1. SnPtS<sub>2</sub>Se<sub>2</sub> (space group #6), atomically thin sheet, 1L: PBE+D3(BJ) (remark: doubtful) ionization energy 5.82 eV
2. NaAgO (space group #139), (110) surface, d<sub>slab</sub> = 19.9 Å: DFT-PBEsol ionization energy 3.98 eV
3. PbHgS<sub>2</sub> (space group #160), (11-20) surface, d<sub>slab</sub> = 4.1 Å: LAK ionization energy 5.40 eV
4. Sb<sub>2</sub>SeTe<sub>2</sub> (space group #160), atomically thin sheet, N = 2 layers: PBE0@PBE (remark: doubtful) ionization energy 4.76 eV